Calculated properties

Crystal & Symmetry & Theory & Bulk modulus B [GPa] \\
\hline
Co2NiGe3 & C2/m & r²SCAN & 163 \\